Crystal  Space group  Theory  Remark  Maximum zone-center phonon frequency (no LO-TO splitting) [cm⁻¹]
NbTa₄Ge₃  I4/mcm, no. 140  SevenNet-l3i5 (machine-learned potential)  without LO-TO splitting  333